DFT results

Task: estimate the RPBE on rescaled r2SCAN geometries result for the V_Nb–Cl complex in intermetallic NbAl3 (I4/mmm) (Cl next to 8 Al) (remark: not checked against measurements).
Answer: binding energy of interstitial Cl to the vacancy (positive if they attract, without zero-point energy) 4.43 eV and binding energy of interstitial Cl to the vacancy (positive if they attract, with zero-point energy from r2SCAN) 4.45 eV

Q: What does DFT (r2SCAN) give for the V_Mo–Cl complex in molybdenum nitride (MoN) (Pnma) (Cl next to 5 Mo and 6 N, host N displaced off the lattice sites) (remark: not checked against measurements; the small cell strains the interstitial, raising its energy)?
A: The binding energy of interstitial Cl to the vacancy (positive if they attract, without zero-point energy) is 2.12 eV and the binding energy of interstitial Cl to the vacancy (positive if they attract, with zero-point energy) is 2.13 eV.